Calculated properties

According to r2SCAN, Cu in an interstitial position neighboring substitutional Zn ($\mathrm{Cu_{i}}$–$\mathrm{Zn_{Si}}$) in c-elemental silicon (spin-polarized, total moment 2 μB at charge state +1 and 1 μB at charge state 0) (remark: the spin is unsure; the carrier changes its orbital on the way; one charge would lose its carrier to a band; depends on the cell's size; such barriers missed their lab check, and real ones can be far lower) has a Marcus capture barrier (hole capture at charge 0) of 0.08 eV. At the rev-vdW-DF2 level, N(CH$_{3}$)$_{2}$* on C-precovered Al-terminated γ-TiAl(110) (8.8 C per nm²) (surface cell area 1.37 nm²) (remark: the surface itself rearranges; the layer rearranges into a lower form than its reference; an adsorbed state may be short-lived; may include a further rebuilding of the surface; the layer is metastable) shows a shortest bond from adsorbate N to surface Al of 1.97 Å, a C-H bond length within the adsorbate of 1.10 Å and a longest C-N bond length within the adsorbate of 1.49 Å. At the r2SCAN level, an O atom (bonded to 1 In and 2 Ga; 3.02 Å from the defect) at an O vacancy holding two H (charge +2; as one H on metal and a hydroxyl; the missing O was bonded to 2 In and 2 Ga; nearest metals Ga at 1.9 Å, Ga at 2.4 Å, In at 2.5 Å, In at 3.0 Å and In at 3.4 Å) in amorphous In-Ga-Zn oxide (In:Ga:Zn = 2:3:1) (remark: not checked against measurements; a learned potential made the glass; without the cell's charged background, about 0.2 eV higher per unit of positive charge; with the core hole its sign may differ) shows an initial-state O 1s binding-energy shift (relative to its element's mean in the defect-free film) of 0.49 eV and an initial-state O 1s binding-energy shift (relative to the same atom without the defect) of 0.45 eV. At the HSE06 (partly with r2SCAN force constants) + T-matrix and Boltzmann transport level, a vacancy on Zn's site in cubic zinc telluride (q = -2, n$_{def}$ = 1 × 10²⁰ cm⁻³, no scattering by free carriers) (remark: the same calculation in r2SCAN missed its lab check on dopants that give free carriers; the defect's scattering is probably a little low; a lower structure may have been missed; this charge state may not be the stable one) shows a mean phonon-defect scattering rate (0.5 THz) of 0.39 ns⁻¹, a mean phonon-defect scattering rate (1 THz) of 9.3 ns⁻¹, a mean phonon-defect scattering rate (1.5 THz) of 43 ns⁻¹ and a mean phonon-defect scattering rate (2 THz) of 56 ns⁻¹. According to HSE06 ΔSCF on r2SCAN+rVV10 geometries, an O atom (in C2H6GaO; bonded to H and Ga, and to Hf of the surface) of the adsorbed product of the step O-GaEt2* + H2O → O-GaEt(OH)* + C2H6 (earlier: GaEt3 binds at O-H and loses Et as C2H6) on hydroxylated m-HfO$_{2}$($\bar{1}$11) with terminal and bridging OH coverages of 2.3 and 2.3 nm⁻² (surface coverage 0.76 nm⁻²) (remark: its lab check passed, but had no case like this; the product may have lower forms) has a core-level O 1s binding energy (from the vacuum level of the adsorbate-free surface, calibrated to one measured line) of 537.17 eV and a core-level O 1s binding-energy shift (relative to the substrate's own line) of 1.98 eV. At the r2SCAN+rVV10//rev-vdW-DF2 level, the reaction AlCpI* → AlI* + (Cp)* on Al/Cu-terminated η2-CuAl(001) (axes b < c < a) (remark: this method puts whole depositions too far uphill; an adsorbate has partly split) shows a reaction energy (each species adsorbed separately) of -0.13 eV. At the r2SCAN on HSE06 geometries level, B on Ga's site next to Mn on Ga's site in wurtzite GaN (P63mc) (charge +1, spin 3/2, about C1 symmetry, nucleus: Ga with 4 N at 1.93 to 2.00 Å, 3.11 Å from the atom with the most spin) (remark: the isotropic part lacks core polarization; in a test radical the isotropic part was over 25% off the all-electron value) shows an isotropic ⁶⁹Ga hyperfine coupling a of 21.8 MHz and an axial ⁶⁹Ga hyperfine coupling b (A∥ = a + 2b) of 1.59 MHz. According to ωB97X-D3(BJ), the product complex of the gas-phase ligand exchange Rh(EtCp)(cod) + AlH3 → RhH(cod) + AlH2(EtCp) (singlet; cod: 1,5-cyclooctadiene) has an entropy at 298 K and 1 bar relative to the separated reactants of -146.3 J/(mol K), a Rh-Al distance (additional bond between the two reactants) of 2.44 Å, a Rh-Al Mayer bond order (additional bond between the two reactants) of 0.52, a Rh-H distance (additional bond between the two reactants) of 1.69 Å, a Rh-H Mayer bond order (additional bond between the two reactants) of 0.45 and a total Hirshfeld charge on the first reactant's atoms of 0.06 e.